- excess Y atom in non-crystalline W₂N, relaxed from the largest voids, mean over sites: RPBE on r2SCAN geometries (remark: the same calculation in r2SCAN missed its lab check; a learned potential made the glass; a lower path may be missing; the glass settled further at some sites; single hops understate the barrier to diffusion) min Em (single hop) 2.22 eV, dissolution energy at the saddle point of the lowest-barrier hop, relative to bulk Y 0.93 eV
- excess V atom in non-crystalline W₂N, relaxed from the largest voids, mean over sites: PBEsol on r2SCAN geometries (remark: the same calculation in r2SCAN missed its lab check; a learned potential made the glass; the glass settled further at some sites; single hops understate the barrier to diffusion) min Em (single hop) 1.19 eV, dissolution energy at the saddle point of the lowest-barrier hop, relative to bulk V 0.22 eV
- an extra Pd atom in amorphous Ti42C17N41, relaxed from the largest voids, mean over sites: r2SCAN (remark: this method missed its lab check; a learned potential made the glass; other atoms move most in some hops; some hops end in hardly any well; single hops understate the barrier to diffusion) min Em (single hop) 0.94 eV, dissolution energy at the saddle point of the lowest-barrier hop, relative to bulk Pd 1.35 eV
- an extra Ru atom in amorphous Ir45Ta55, relaxed from the largest voids, mean over sites: r2SCAN (remark: this method missed its lab check; a learned potential made the glass; single hops understate the barrier to diffusion) min Em (single hop) 1.46 eV
- an extra Si atom in amorphous TaC, relaxed from the largest voids, mean over sites: RPBE on r2SCAN geometries (remark: the same calculation in r2SCAN missed its lab check; a learned potential made the glass; the glass settled further at some sites; single hops understate the barrier to diffusion) min Em (single hop) 1.37 eV, dissolution energy at the saddle point of the lowest-barrier hop, relative to bulk Si 1.55 eV
- excess Si atom in non-crystalline Ta₄N, relaxed from the largest voids, mean over sites: r2SCAN (remark: this method missed its lab check; a learned potential made the glass; single hops understate the barrier to diffusion) min Em (single hop) 2.20 eV, dissolution energy at the saddle point of the lowest-barrier hop, relative to bulk Si 0.81 eV
- excess W atom in non-crystalline Ta₇₅Si₂₅, relaxed from the largest voids, mean over sites: r2SCAN (remark: this method missed its lab check; a learned potential made the glass; single hops understate the barrier to diffusion) min Em (single hop) 1.44 eV, dissolution energy at the saddle point of the lowest-barrier hop, relative to bulk W 2.94 eV
- excess W atom in non-crystalline W₂C, relaxed from the largest voids, mean over sites: RPBE on r2SCAN geometries (remark: the same calculation in r2SCAN missed its lab check; a learned potential made the glass; the glass settled further at some sites; a lower path may be missing; some hops don't start from their lowest state; single hops understate the barrier to diffusion) min Em (single hop) 1.80 eV, dissolution energy at the saddle point of the lowest-barrier hop, relative to bulk W 2.90 eV
- excess Ge atom in non-crystalline TaN, relaxed from the largest voids, mean over sites: RPBE on r2SCAN geometries (remark: the same calculation in r2SCAN missed its lab check; a learned potential made the glass; the glass settled further at some sites; some hops don't start from their lowest state; single hops understate the barrier to diffusion) min Em (single hop) 2.53 eV, dissolution energy at the saddle point of the lowest-barrier hop, relative to bulk Ge 3.94 eV
- excess Al atom in non-crystalline Cu₅₀Ta₅₀, relaxed from the largest voids, mean over sites: r2SCAN (remark: this method missed its lab check; a learned potential made the glass; single hops understate the barrier to diffusion) min Em (single hop) 1.14 eV
- excess Ge atom in non-crystalline Ru₅₀Ta₅₀, relaxed from the largest voids, mean over sites: PBEsol on r2SCAN geometries (remark: the same calculation in r2SCAN missed its lab check; a learned potential made the glass; single hops understate the barrier to diffusion) min Em (single hop) 1.30 eV
- an extra Bi atom in amorphous Pd78Cu6Si16, relaxed from the largest voids, mean over sites: r2SCAN (remark: this method missed its lab check; a learned potential made the glass; single hops understate the barrier to diffusion) min Em (single hop) 0.98 eV
- an extra Ru atom in amorphous Ti42C17N41, relaxed from the largest voids, mean over sites: PBEsol on r2SCAN geometries (remark: the same calculation in r2SCAN missed its lab check; a learned potential made the glass; single hops understate the barrier to diffusion) min Em (single hop) 1.37 eV, dissolution energy at the saddle point of the lowest-barrier hop, relative to bulk Ru 1.85 eV
- excess Ni atom in non-crystalline Ni₆₀Nb₄₀, relaxed from the largest voids, mean over sites: RPBE on r2SCAN geometries (remark: the same calculation in r2SCAN missed its lab check; a learned potential made the glass; other atoms move most in some hops; single hops understate the barrier to diffusion) min Em (single hop) 1.23 eV
- excess Ge atom in non-crystalline Ta₃₆Si₁₄N₅₀, relaxed from the largest voids, mean over sites: r2SCAN (remark: this method missed its lab check; a learned potential made the glass; the glass settled further at some sites; other atoms move most in some hops; single hops understate the barrier to diffusion) min Em (single hop) 1.32 eV, dissolution energy at the saddle point of the lowest-barrier hop, relative to bulk Ge 2.60 eV
- excess Ir atom in non-crystalline TaB₂, relaxed from the largest voids, mean over sites: PBEsol on r2SCAN geometries (remark: the same calculation in r2SCAN missed its lab check; a learned potential made the glass; other atoms move most in some hops; single hops understate the barrier to diffusion) min Em (single hop) 1.87 eV, dissolution energy at the saddle point of the lowest-barrier hop, relative to bulk Ir 1.88 eV
- excess Cu atom in non-crystalline Pd₈₀Si₂₀, relaxed from the largest voids, mean over sites: RPBE on r2SCAN geometries (remark: the same calculation in r2SCAN missed its lab check; a learned potential made the glass; some hops end in hardly any well; single hops understate the barrier to diffusion) min Em (single hop) 0.80 eV
- excess Ag atom in non-crystalline MoN, relaxed from the largest voids, mean over sites: RPBE on r2SCAN geometries (remark: the same calculation in r2SCAN missed its lab check; a learned potential made the glass; other atoms move most in some hops; single hops understate the barrier to diffusion) min Em (single hop) 0.92 eV, dissolution energy at the saddle point of the lowest-barrier hop, relative to bulk Ag 3.24 eV
- excess Mg atom in non-crystalline Ti₄₂C₁₇N₄₁, relaxed from the largest voids, mean over sites: PBEsol on r2SCAN geometries (remark: the same calculation in r2SCAN missed its lab check; a learned potential made the glass; single hops understate the barrier to diffusion) min Em (single hop) 0.84 eV, dissolution energy at the saddle point of the lowest-barrier hop, relative to bulk Mg -0.18 eV
- an extra Ir atom in amorphous Ta2N, relaxed from the largest voids, mean over sites: r2SCAN (remark: this method missed its lab check; a learned potential made the glass; other atoms move most in some hops; single hops understate the barrier to diffusion) min Em (single hop) 1.53 eV, dissolution energy at the saddle point of the lowest-barrier hop, relative to bulk Ir 0.82 eV
- excess Mo atom in non-crystalline W₃₉Si₂₃N₃₈, relaxed from the largest voids, mean over sites: RPBE on r2SCAN geometries (remark: the same calculation in r2SCAN missed its lab check; a learned potential made the glass; the glass settled further at some sites; single hops understate the barrier to diffusion) min Em (single hop) 1.99 eV, dissolution energy at the saddle point of the lowest-barrier hop, relative to bulk Mo 2.20 eV
- an extra Mo atom in amorphous W50Si20N30, relaxed from the largest voids, mean over sites: PBEsol on r2SCAN geometries (remark: the same calculation in r2SCAN missed its lab check; a learned potential made the glass; the glass settled further at some sites; some hops end in hardly any well; single hops understate the barrier to diffusion) min Em (single hop) 1.50 eV, dissolution energy at the saddle point of the lowest-barrier hop, relative to bulk Mo 1.69 eV
- an extra Ag atom in amorphous TiSi, relaxed from the largest voids, mean over sites: PBEsol on r2SCAN geometries (remark: the same calculation in r2SCAN missed its lab check; a learned potential made the glass; other atoms move most in some hops; single hops understate the barrier to diffusion) min Em (single hop) 0.99 eV, dissolution energy at the saddle point of the lowest-barrier hop, relative to bulk Ag 2.07 eV
- an extra Al atom in amorphous W2C, relaxed from the largest voids, mean over sites: r2SCAN (remark: this method missed its lab check; a learned potential made the glass; the glass settled further at some sites; single hops understate the barrier to diffusion) min Em (single hop) 2.06 eV, dissolution energy at the saddle point of the lowest-barrier hop, relative to bulk Al 2.35 eV